First-principles data

| crystal | symmetry | case | functional | result | lab value |
|---|---|---|---|---|---|
| TaTi2SnSe8 | P2/m | at 4 GPa | r²SCAN+D3(BJ) | lattice parameter a 6.345 Å; b-axis length 3.534 Å; lattice constant c 11.51 Å; density ρ 6.612 g/cm^3; ⟨d_NN⟩ 2.560 Å; shortest Ta nearest-neighbour distance 2.555 Å | - |
| AlGaNP | Pm | - | PBE | lattice parameter a 6.110 Å; b-axis length 3.514 Å; lattice constant c 17.59 Å; density ρ 3.738 g/cm^3; ⟨d_NN⟩ 2.059 Å; cell angle beta (conventional cell) 90.02 deg | - |
| Cu3Au-type MnPt3 | - | - | PBE | lattice parameter a 3.928 Å; density ρ 17.54 g/cm^3; ⟨d_NN⟩ 2.777 Å; shortest Mn nearest-neighbour distance 2.777 Å; maximum first-shell Mn–neighbour separation r_max 2.777 Å | a = 3.9 Å (cP4) |
| B3 beryllium sulphide | - | - | PBEsol | lattice parameter a 4.837 Å; density ρ 2.411 g/cm^3; ⟨d_NN⟩ 2.094 Å; closest interatomic contact involving beryllium 2.094 Å | a = 4.87 Å (ZnS type), density = 2.36 g/cm³ (ZnS type) |
| TaWTe4 | P-6m2 | -2% biaxial strain in the (0001) plane | rev-vdW-DF2 | lattice parameter a 3.532 Å; lattice constant c 14.11 Å; density ρ 9.532 g/cm^3; ⟨d_NN⟩ 2.759 Å; shortest W nearest-neighbour distance 2.737 Å; maximum first-shell W–neighbour separation r_max 2.737 Å | - |
| Mn2Co21B6 | Fm-3m | - | PBE | lattice parameter a 10.41 Å | - |
| Ge2SbAlTe5 | P3m1 | -1% biaxial strain in the (0001) plane | rev-vdW-DF2 | lattice parameter a 4.142 Å; lattice constant c 17.03 Å; density ρ 6.117 g/cm^3; ⟨d_NN⟩ 2.900 Å; shortest Te nearest-neighbour distance 2.774 Å; maximum first-shell Te–neighbour separation r_max 3.224 Å | - |
| Ba2PbSnO6 | P4/mmm | -0.5% biaxial strain in the (001) plane | r2SCAN | lattice parameter a 4.194 Å; lattice constant c 8.469 Å; density ρ 7.765 g/cm^3; ⟨d_NN⟩ 2.250 Å; shortest Pb nearest-neighbour distance 2.097 Å; maximum first-shell Pb–neighbour separation r_max 2.191 Å | - |